| formula | symmetry | theory | result |
|---|---|---|---|
| Ba2IrO5 | Pnma | r²SCAN | elongation of the equilibrium crystal habit 1.64; ECS flatness 1.247; area fraction of the dominant facet family in the Wulff shape 38 %; average surface energy γ_avg of the Wulff particle 0.65 J/m^2; E_form (5 nm NP) -1.983 eV/atom; degree of sphericity of the equilibrium crystal habit 0.88 |
| HfTiO4 | P21212 | G0W0@r²SCAN (with r²SCAN's spin-orbit coupling added) | theoretical spin-orbit-corrected G0W0 minimum direct gap 4.53 eV; theoretical ΔE_g (direct minus fundamental, SOC-corrected G0W0) 0.00 eV |